{"formula": "Sn3S4Se2", "sg": "C2/m", "case": "uniaxially strained by -3% along [010]", "xc": "rVV10", "volume [Å³/atom]": 24.6}
{"formula": "Pt2Mo-type MoNi2", "case": "(001) in-plane biaxial strain of -1.5%", "xc": "PET-OMAD-S (machine-learned potential)", "energy relative to the unstrained cell [meV/atom]": 8.000, "mean in-plane stress, positive in tension [GPa]": -7.269}
{"formula": "AlCoCuNi", "sg": "Pmmm", "xc": "DFT (PBEsol)", "density of states within about 0.2 eV of the Fermi level [states/eV per atom]": 0.751, "mean Fermi velocity [10⁵ m/s]": 2.396, "spin polarisation near the Fermi level [%]": -56.12, "shear modulus (Hill average) [GPa]": 70.40, "Young's modulus (Hill average) [GPa]": 188.1, "largest spin moment on one atom [μB]": 0.730}
{"formula": "LiAg4Br5", "sg": "I4/m", "xc": "vdW-DF-cx", "formation energy [eV/atom]": -0.85}